First-principles data

Formula, Symmetry, Case, Theory, Remark, Result
tetragonal Fe₁₂Pt₃Pd, "I4/mmm, No. 139", -, EAM (force field), -, stiffness matrix element C44 83.84 GPa; isotropic Poisson ratio (VRH) 0.379; aggregate compressional wave velocity VP 4.193 km s⁻¹; S-wave velocity of the polycrystalline material 1.852 km s⁻¹; Debye temperature ΘD from the average sound velocity 271.0 K
orthorhombic Y₃Sc₄GaN₈, "Pmmm, No. 47", "ε_[100] = +1%, uniaxial", PBEsol, -, average volume per atom 12.3 Å3/atom
hexagonal ordered Mg₀.₅Zn₀.₅O, "P6̄m2, No. 187", -1.5% isotropic strain within the (101̄0) plane, LDA, -, energy relative to the unstrained structure 3.142 meV/atom; ⟨σ∥⟩ (tension positive) -2.768 GPa
In₃Se₂S, -, "ultrathin sheet, biaxial in-plane strain ε = +1.5%", rSCAN, doubtful, electron affinity 4.63 eV
tetragonal YTiGe, "P4/nmm, No. 129", -2.4% isotropic strain within the (001) plane, LDA, -, calculated bandgap 0.00 eV
simple cubic tin, -, relaxed from Pm-3m, revPBE, doubtful, density of states within about 0.4 eV of the Fermi energy 0.600 states/eV per atom
monoclinic PtPdNi₂Ge₄, "Pm, No. 6", -2% isotropic strain within the (001) plane, r2SCAN, -, a-axis lattice constant 5.430 Å; lattice constant b 3.491 Å; unit-cell edge length c 6.173 Å; ρ 10.07 g cm⁻³; mean nearest-neighbour distance 2.410 Å; shortest Pt nearest-neighbour distance 2.401 Å
trigonal TaWSe₄, "P3̄m1, No. 164", "+1.6% [11̄00] uniaxial strain, lateral dimensions fixed", LDA, -, calculated bandgap 0.00 eV